DFT results

Crystal & Space group & System & Functional & Remark & Formation energy [eV] \\
\hline
AlMnNi$_2$ & Fm$\bar{3}$m & neutral Al vacancy defect (VAl), Al-rich growth conditions & r2SCAN & ends as Ni on Al's site beside a vacancy of Ni & 2.6 \\
Cu$_3$Si (tricopper silicide) & Pmmn & neutral Si vacancy defect (VSi), Si-rich growth conditions & r2SCAN & ends as Cu on Si's site, 4.5 Å from a vacancy of Cu & 0.9 \\
PmTh2Pd & Cmcm & neutral Pm vacancy, Pm-rich & r2SCAN & ends as Th on Pm's site beside a vacancy of Th & 2.3 \\